palladium phosphide (Pd15P2) (space group R-3) by rev-vdW-DF2 => d_min(Pd-Pd) 2.667 angstrom, shortest phosphorus-palladium distance 2.263 angstrom
Pd (space group Fm-3m), in shear on (111) along [11-2], other stresses relaxed by r2SCAN (remark: a lower, probably false magnetic state was set aside) => smallest palladium–palladium separation at maximum stress between atoms that were neighbours at zero strain 2.71 angstrom, max. Pd-Pd interatomic distance at max. stress (zero-strain neighbor list) 3.00 angstrom